Calculated properties

the interface between crystalline IrTa and a-HfSiO4 was studied in r2SCAN with HSE06 band edges (remark: a learned potential made the glass; doubtful), where its hole barrier equals 4.164 eV.
Within r2SCAN with HSE06 band edges, Ru3Y on amorphous HfO2 (remark: a learned potential made the glass; doubtful) is found to have a hole barrier of 4.248 eV.
the interface between crystalline VWN2 and a-Al2O3, interfacial oxygen 2 nm⁻² was studied in r2SCAN with HSE06 band edges (remark: a learned potential made the glass; doubtful), where its hole barrier equals 4.044 eV.
Within r2SCAN+rVV10 with HSE06 band edges, monolayer PbI2 on Au(111) (remark: this method failed a lab check: a barrier's change between two contacts, against spectra) is found to have a hole barrier of 2.321 eV.
a-La0.9Hf0.1O0.94N0.4 on top of 4H-SiC was studied in r2SCAN with hybrid band edges (remark: a learned potential made the glass), where its hole barrier equals 0.162 eV.
Within r2SCAN with HSE06 band edges, the interface between largely disordered HfNi and a-ZrO2, interfacial oxygen 7 nm⁻² (remark: a learned potential made the glass; doubtful) is found to have a hole barrier of 4.171 eV.
crystalline TaZn on amorphous Al2O3 with 4.5 O/nm² between them was studied in r2SCAN with HSE06 band edges (remark: a learned potential made the glass; doubtful), where its hole barrier equals 3.84 eV.
amorphous Nb0.9Sr0.1O2.35 on GaN was studied in r2SCAN with hybrid band edges (remark: a learned potential made the glass), where its hole barrier equals 1.32 eV.